Simulation summary

r2SCAN run on Zr4BN2 (space group Cmmm), (201) surface finished: r2SCAN E_ads(H2, molecular) = -0.29 eV
r2SCAN run on Ni4Ta2O9 (space group P-3c1), (10-12) surface finished: r2SCAN E_ads(H2, molecular) = -0.20 eV
r2SCAN run on cubic Ce3PI3 (space group I4132, No. 214), (100) facet finished: r2SCAN E_ads(H2, molecular) = -0.13 eV
r2SCAN run on ZrRhGe (space group Pnma), (101) surface finished: r2SCAN E_ads(H2, molecular) = -0.32 eV
r2SCAN run on cubic Mg3ZnTe4 (space group P-43m, No. 215), (110) facet finished: r2SCAN E_ads(H2, molecular) = -0.20 eV
r2SCAN run on Ba3Zr2O7 (space group I4/mmm), (001) surface finished: r2SCAN E_ads(H2, molecular) = -0.12 eV
r2SCAN run on monoclinic LaNb3O9 (space group P21/m, No. 11), (10-1) facet finished: r2SCAN E_ads(H2, molecular) = -0.11 eV
r2SCAN run on monoclinic SrRu3O9 (space group P21/m, No. 11), (021) facet finished: r2SCAN E_ads(H2, molecular) = -0.13 eV
r2SCAN run on monoclinic Cu2CdSiTe3S (space group Cm, No. 8), (010) facet finished: r2SCAN E_ads(H2, molecular) = -0.08 eV
r2SCAN run on PbCu2SiS4 (space group P3221), (0001) surface finished: r2SCAN E_ads(H2, molecular) = -0.18 eV
r2SCAN run on monoclinic Y8Rh5C12 (space group C2/m, No. 12), (201) facet finished: r2SCAN E_ads(H2, molecular) = -0.25 eV
r2SCAN run on orthorhombic Sr2LaTa3O11 (space group Immm, No. 71), (001) facet finished: r2SCAN E_ads(H2, molecular) = -0.08 eV
r2SCAN run on monoclinic Ga2Ti7O6 (space group C2/m, No. 12), (40-1) facet finished: r2SCAN E_ads(H2, molecular) = -0.48 eV
r2SCAN run on rhombohedral LaNiO3 (space group R-3c, No. 167), (10-14) facet finished: r2SCAN E_ads(H2, molecular) = -0.10 eV
r2SCAN run on orthorhombic YFeH4 (space group Cmcm, No. 63), (010) facet finished: r2SCAN E_ads(H2, molecular) = -0.13 eV
r2SCAN run on MgZn3O4 (space group Pmc21), (010) surface finished: r2SCAN E_ads(H2, molecular) = -0.15 eV
r2SCAN run on Sc4ZrN5 (space group Immm), (010) surface finished: r2SCAN E_ads(H2, molecular) = -0.10 eV
r2SCAN run on LiHoSe2 (space group R-3m), (0001) surface finished: r2SCAN E_ads(H2, molecular) = -0.09 eV
r2SCAN run on Ba2SiTe4 (space group P21/m), (10-1) surface finished: r2SCAN E_ads(H2, molecular) = -0.07 eV
r2SCAN run on α-BaZn2As2, (001) facet finished: r2SCAN E_ads(H2, molecular) = -0.09 eV
r2SCAN run on triclinic Sr16Ru15O48 (space group P-1, No. 2), (001) facet finished: r2SCAN E_ads(H2, molecular) = -0.10 eV
r2SCAN run on monoclinic Y6Te5Se (space group C2/m, No. 12), (10-1) facet finished: r2SCAN E_ads(H2, molecular) = -0.17 eV
r2SCAN run on tetragonal Ag3VO4 (space group I-42m, No. 121), (110) facet finished: r2SCAN E_ads(H2, molecular) = -0.15 eV
r2SCAN run on LiScO2 (space group I41/amd), (001) surface finished: r2SCAN E_ads(H2, molecular) = -0.10 eV